Calculated properties

At the transition-state theory on rev-vdW-DF2//r2SCAN+rVV10 level, dicarbonyl(cyclopentadienyl)(ethyl)ruthenium adsorbed on a full inhibitor layer of acetylacetone (enol) (bound by Hacac → C5H7O2* + ½ H2; 2.5 per nm²) on bare Ru(0001) surface (1.57 nm² supercell) (remark: not checked against measurements; with estimated vibrations) shows an activation energy of non-dissociative desorption at 250 °C (Arrhenius) of 0.58 eV, a log10 of the first-order rate constant for molecular desorption in s⁻¹ at 150 °C of 11.0 and a log10 of the first-order rate constant for molecular desorption in s⁻¹ at 250 °C of 12.4.
According to transition-state theory on r2SCAN+rVV10, WF6 adsorbed on methylated a-SiO2 slab modeling SiOCH, bearing 2.8 Si-CH3 groups and 1.4 OH groups per nm² (1.45 nm² supercell) (remark: not checked against measurements; one patch of a glass that a learned potential made; the slab may have a lower form) has an activation energy of non-dissociative desorption at 250 °C (Arrhenius) of 0.41 eV, a lg(A/s⁻¹) for desorption of the undissociated molecule, T = 250 °C of 15.6, a log10 of the first-order rate constant for molecular desorption in s⁻¹ at 150 °C of 10.7, a log10 of the first-order rate constant for molecular desorption in s⁻¹ at 250 °C of 11.7, a log10 of the first-order rate constant for molecular desorption in s⁻¹ at 350 °C of 12.3 and a log10 of the first-order rate constant for molecular desorption in s⁻¹ at 450 °C of 12.7.
At the transition-state theory on optB88-vdW//r2SCAN+rVV10 level, tetrakis(dimethylamido)molybdenum adsorbed on amorphous Si3N4 with 4.3×10¹⁴ cm⁻² NH2 and 4.3×10¹⁴ cm⁻² NH (1.16 nm² supercell) (remark: not checked against measurements; one patch of a glass that a learned potential made; the reference surface relaxed to a lower form; the slab has a lower form) shows an activation energy of non-dissociative desorption at 250 °C (Arrhenius) of 0.93 eV, a log10 of the first-order rate constant for molecular desorption in s⁻¹ at 150 °C of 7.5, a log10 of the first-order rate constant for molecular desorption in s⁻¹ at 250 °C of 9.7, a log10 of the first-order rate constant for molecular desorption in s⁻¹ at 350 °C of 11.1 and a log10 of the first-order rate constant for molecular desorption in s⁻¹ at 450 °C of 12.1.
According to transition-state theory on optB88-vdW//r2SCAN+rVV10, bis(tert-butylimido)bis(dimethylamido)molybdenum adsorbed on a full inhibitor layer of (dimethylamino)trimethylsilane (bound by SiMe3(NMe2) + H* → SiC3H9* + C2H7N; 2.7 per nm²), less one molecule per cell, on amorphous Al2O3 with 7.2 OH/nm² (1.11 nm² supercell) (remark: not checked against measurements; crowded by its periodic images; one patch of a glass that a learned potential made; the slab has a lower form; with estimated vibrations) has an activation energy of non-dissociative desorption at 250 °C (Arrhenius) of 1.39 eV, a log10 of the first-order rate constant for molecular desorption in s⁻¹ at 150 °C of 3.1, a log10 of the first-order rate constant for molecular desorption in s⁻¹ at 250 °C of 6.3 and a log10 of the first-order rate constant for molecular desorption in s⁻¹ at 350 °C of 8.4.
At the transition-state theory on ωB97M-V//r2SCAN+rVV10 level, (cyclopentadienyl)tris(dimethylamido)hafnium adsorbed on amorphous Ta2O5 with 4.7 OH per nm² (1.27 nm² cell) (remark: not checked against measurements; one patch of a glass that a learned potential made; the slab has a lower form) shows an activation energy of non-dissociative desorption at 250 °C (Arrhenius) of 2.05 eV, a log10 of the first-order rate constant for molecular desorption in s⁻¹ at 150 °C of -2.4, a log10 of the first-order rate constant for molecular desorption in s⁻¹ at 250 °C of 2.2, a log10 of the first-order rate constant for molecular desorption in s⁻¹ at 350 °C of 5.4 and a log10 of the first-order rate constant for molecular desorption in s⁻¹ at 450 °C of 7.6.
According to transition-state theory on optB88-vdW//r2SCAN+rVV10, tricarbonyl(1,3-cyclohexadiene)ruthenium adsorbed on TiN(111), with a full layer of O in the places of the next N, and H on one O in three (0.93 nm² cell) (remark: not checked against measurements) has an activation energy of non-dissociative desorption at 250 °C (Arrhenius) of 0.84 eV, a log10 of the first-order rate constant for molecular desorption in s⁻¹ at 150 °C of 8.1, a log10 of the first-order rate constant for molecular desorption in s⁻¹ at 250 °C of 10.0, a log10 of the first-order rate constant for molecular desorption in s⁻¹ at 350 °C of 11.3 and a log10 of the first-order rate constant for molecular desorption in s⁻¹ at 450 °C of 12.2.
According to transition-state theory on HSE06-D3(BJ)//r2SCAN+rVV10, HfCl4 adsorbed on a full inhibitor layer of CF3COOH (bound by CF3COOH + OH* → C2O2F3* + H2O; 4.2 per nm²), less one molecule per cell, on amorphous HfO2 with 6.7 OH/nm² (1.19 nm² supercell) (remark: not checked against measurements; one patch of a glass that a learned potential made; with estimated vibrations) has an activation energy of non-dissociative desorption at 250 °C (Arrhenius) of 0.77 eV, a log10 of the first-order rate constant for molecular desorption in s⁻¹ at 150 °C of 9.0, a log10 of the first-order rate constant for molecular desorption in s⁻¹ at 250 °C of 10.8 and a log10 of the first-order rate constant for molecular desorption in s⁻¹ at 350 °C of 12.0.
According to transition-state theory on ωB97M-V//r2SCAN+rVV10, Hf(NO3)4 adsorbed on hydroxylated m-ZrO2(-111) with 4.5 bridging OH/nm² (1.33 nm² supercell) (remark: not checked against measurements; includes a rearrangement of the surface; the adsorbed molecule has a nearly broken bond) has an activation energy of non-dissociative desorption at 250 °C (Arrhenius) of 3.84 eV, a log10 of the first-order rate constant for molecular desorption in s⁻¹ at 150 °C of -25.9, a log10 of the first-order rate constant for molecular desorption in s⁻¹ at 250 °C of -17.1, a log10 of the first-order rate constant for molecular desorption in s⁻¹ at 350 °C of -11.2 and a log10 of the first-order rate constant for molecular desorption in s⁻¹ at 450 °C of -6.9.